First-principles data

zinc-blende BeSe
functional: PBEsol
calculated minimum direct band gap: 4.261 eV
lab value: smallest direct gap = 5.5 eV (zincblende, direct gap at zone centre)

Hf₃Ti₂N₅ (No. 166), (0001) biaxial strain, ε = -2.4%
functional: PBE
strain along the (0001) plane normal: 1.912 %

MgZnSSe (P3m1)
functional: PBEsol
volume per atom: 22.5 Å3/atom

monoclinic BaBiO₃ (No. 12), (100) biaxial strain, ε = +3%
functional: PBE
strain-induced change in total energy: 18.86 meV atom⁻¹
average in-plane stress (σ_xx + σ_yy)/2 (tensile > 0): 5.752 GPa
near-Fermi-level density of states (DOS, window half-width ≈ 0.2 eV): 0.037 states/eV per atom

WSeTe (P-3m1), +1% biaxial strain in the (0001) plane
functional: SevenNet-0+D3(BJ) (machine-learned potential)
remark: without LO-TO splitting
highest-frequency Γ mode without LO–TO splitting: 238 cm-1

In₂GaBi₃ (No. 21), (100) biaxial strain, ε = -0.8%
functional: PBEsol
remark: doubtful
strain-induced change in total energy: 0.839 meV atom⁻¹

WMoS2Se2 (P-6m2)
functional: LDA
electron effective mass: 0.60 m_e

A-type Y₂O₃, [112̄0]–[0001] shear strain: +1.5%
functional: PBEsol
nearest-neighbor distance averaged over all atoms: 2.253 Å
shortest bond length from O to its first coordination sphere: 2.185 Å
longest O–neighbour distance in the first coordination sphere: 2.568 Å